First-principles data

crystal	space group	system	method	result
trigonal ScGaAlN₃	P3m1	-	PBEsol	elastic constant C13 93.96 GPa; elastic constant C33 504.9 GPa; elastic constant C44 118.4 GPa; Poisson's ratio (Hill average) 0.244; longitudinal speed of sound in a polycrystal 8.947 km/s; transverse speed of sound in a polycrystal 5.203 km/s
tetragonal Mg₂STe	I4̄2d	at 1 GPa	vdW-DF3-opt2	volume 27.1 Å³/atom